Simulation summary

We ran DFT-LDA on Na2LiWO3F3 (space group R3, #146) (remark: doubtful: the cell and its end members may not have kept one structure) and found that its E_mix (ref. Na3WO3F3 and Li3WO3F3, both R3) is 10.55 meV/atom.
We ran DFT (r2SCAN) on CoNi3Cu4 (space group R3m, #160) and found that its net spin moment is 0.43 μ_B/atom.